First-principles data

According to RPBE//rev-vdW-DF2, the reaction HCl* + O* → OH* + Cl* on Al-terminated γ-TiAl(110) has a transition-state energy relative to the separately adsorbed reactants of 0.15 eV. At the transition-state theory on rev-vdW-DF2 with r2SCAN+rVV10's prefactor level, a single Co adatom on 1L-WS₂ (remark: the same calculation in r2SCAN+rVV10 missed its lab check on barriers) shows an adatom hop rate per path along the easy diffusion direction at 25 °C of 0.0036 s⁻¹, an adatom hop rate per path along the easy diffusion direction at 100 °C of 3.9 s⁻¹, an adatom hop rate per path along the easy diffusion direction at 250 °C of 12000 s⁻¹ and an adatom hop rate per path along the easy diffusion direction at 400 °C of 970000 s⁻¹.